DFT results

gaseous GaMe2(iPr-amd)⁻, doublet, anion of: (N,N'-diisopropylacetamidinato)dimethylgallium / ωB97X-D3(BJ) (remark: the ion is at best metastable) / Hirshfeld spin population on the N,N'-diisopropylacetamidinato ligand 0.96